Within RPBE on rescaled r²SCAN geometries, the Si-H pair (Si on Ru's site and interstitial H) in Ru [P63/mmc] (96-site supercell, 3.30 Å apart, sharing 3 host neighbours, H beside 6 Ru) (remark: not checked against measurements) is found to have a binding energy (positive if they attract) of 0.037 eV.
The substitutional Ru-Ru pair on Al sites in Al [Fm-3m] (108-site supercell) was studied in RPBE on rescaled r²SCAN geometries (remark: the same calculation in r2SCAN missed its lab check on indium's pairs in Cu and Ag; the interaction reaches far, so further shells and periodic images may matter; may not be converged with the k-mesh), where its binding energy (of the most stable configuration found, positive if they attract) equals 0.072 eV.
Within DFT-r2SCAN, a pair of substitutional Co and Ti atoms on the Cu sublattice of Cu [Fm-3m] (108-site supercell, 3.60 Å apart, on lattice sites 3.57 Å apart, sharing 4 host neighbours) (remark: this method missed its lab check on indium's pairs in Cu and Ag; a lower filling of the d orbitals may be missing) is found to have a binding energy (positive if they attract) of 0.008 eV.
Within PBEsol on rescaled r²SCAN geometries, the H_i-O_i defect pair in Mo [Im-3m] (108-site supercell, 3.17 Å apart, sharing 1 host neighbour, H beside 4 Mo, O beside 5 Mo) (remark: not checked against measurements) is found to have a binding energy (positive if they attract) of 0.089 eV.
Within DFT-r2SCAN, the Ti_Co + C_i defect complex in Co [Fm-3m] (108-site supercell) (remark: not checked against measurements; r2SCAN overstates cobalt's moment) is found to have a binding energy (of the most stable configuration found, positive if they attract) of 0.304 eV.
Sn single atom on a free-standing 1H-MoSe<sub>2</sub> monolayer with a single O-for-Se substitution in the top Se layer was studied in r²SCAN+rVV10 (remark: this method missed its lab check), where its binding energy (at its deepest site, against the free atom, positive if bound) equals 1.45 eV, its energy relative to the free atom (at the transition state for passing through) equals 2.92 eV, its energy relative to bulk Sn (at its deepest site) equals 1.94 eV, its energy relative to bulk Sn (at the transition state for passing through) equals 6.31 eV, its energy relative to an adatom on the pristine sheet (at its deepest site) equals -0.33 eV and its energy relative to an adatom on the pristine sheet (at the transition state for passing through) equals 4.04 eV.
one Br atom on free-standing graphene with a divacancy whose 4 rim atoms are replaced by N and O in turn was studied in rev-vdW-DF2 on r²SCAN+rVV10 geometries (remark: barely checked against measurements), where its binding energy (at its deepest site, against the free atom, positive if bound) equals 1.15 eV, its energy relative to ½ Br2 (at its deepest site) equals 0.09 eV and its energy relative to an adatom on the pristine sheet (at its deepest site) equals -0.28 eV.
Within DFT-r2SCAN, the defect complex of Mn_Al with off-centre O_Ni in NiAl [Pm-3m] (CsCl type structure, 108-site supercell, 3.24 Å apart, on lattice sites 2.48 Å apart, sharing 1 host neighbour, O beside 4 Al and 1 Ni) (remark: not checked against measurements; may include binding to the vacancy beside O) is found to have a binding energy (positive if they attract) of 0.025 eV.
Within r²SCAN+rVV10, one Zr atom on free-standing pristine monolayer 1T-SnS2 (remark: this method missed its lab check; may not be converged; a lower state that displaces an atom of the sheet isn't counted) is found to have a binding energy (at its deepest site, against the free atom, positive if bound) of 6.13 eV and an energy relative to bulk Zr (at its deepest site) of -0.17 eV.
Within RPBE on r²SCAN+rVV10 geometries, one Zr atom on free-standing pristine monolayer GaSe (remark: the same calculation in r2SCAN+rVV10 missed its lab check; may not be converged; the atom pulls one of the sheet's from its place) is found to have a binding energy (at its deepest site, against the free atom, positive if bound) of 4.75 eV and an energy relative to the free atom (at the transition state for passing through) of -2.09 eV.
one O atom on free-standing graphene with a six-atom hole (one ring) whose 6 rim atoms are replaced by O was studied in HSE06-D3(BJ) on r²SCAN+rVV10 geometries (remark: barely checked against measurements), where its binding energy (at its deepest site, against the free atom, positive if bound) equals 3.28 eV, its energy relative to ½ O2 (at its deepest site) equals -0.60 eV and its energy relative to an adatom on the pristine sheet (at its deepest site) equals -1.68 eV.
Within HSE06-D3(BJ) on r²SCAN+rVV10 geometries, 1H-MoS<sub>2</sub> monolayer (free-standing) with two nearest-possible S vacancies on opposite faces, plus one Cl atom (remark: barely checked against measurements) is found to have a binding energy (at its deepest site, against the free atom, positive if bound) of 4.17 eV, an energy relative to ½ Cl2 (at its deepest site) of -2.85 eV and an energy relative to an adatom on the pristine sheet (at its deepest site) of -3.37 eV.
Within HSE06-D3(BJ) on r²SCAN+rVV10 geometries, one N atom on free-standing graphene with one O_4V_2 centre (a divacancy whose 4 rim atoms are O) (remark: barely checked against measurements) is found to have a binding energy (at its deepest site, against the free atom, positive if bound) of 2.03 eV, an energy relative to ½ N2 (at its deepest site) of 2.84 eV and an energy relative to an adatom on the pristine sheet (at its deepest site) of -1.62 eV.
one Sc atom on free-standing monolayer 1H-WSe2 with two neighbouring Se vacancies in the upper face was studied in rev-vdW-DF2 on r²SCAN+rVV10 geometries (remark: the same calculation in r2SCAN+rVV10 missed its lab check), where its binding energy (at its deepest site, against the free atom, positive if bound) equals 4.74 eV, its energy relative to the free atom (at the transition state for passing through) equals -1.46 eV, its energy relative to an adatom on the pristine sheet (at its deepest site) equals -3.25 eV and its energy relative to an adatom on the pristine sheet (at the transition state for passing through) equals 0.02 eV.
The C-F pair (interstitial C and F off-centre on a vacant Ir site) in Ir [Fm-3m] (108-site supercell, 2.44 Å apart, sharing no host neighbours, C beside 5 Ir, F beside 3 Ir) was studied in DFT-r2SCAN (remark: not checked against measurements; may include binding to the vacancy beside F; the interaction reaches far, so further shells and periodic images may matter), where its binding energy (positive if they attract) equals 1.098 eV.
Within PBEsol on rescaled r²SCAN geometries, the Ge-C pair (Ge on Si's site and C off-centre on a vacant Ni site) in NiSi [Pnma] (MnP type structure, 96-site supercell, 3.04 Å apart, on lattice sites 2.39 Å apart, sharing no host neighbours, C beside 4 Si and 1 Ni) (remark: not checked against measurements; may include binding to the vacancy beside C) is found to have a binding energy (positive if they attract) of 0.154 eV.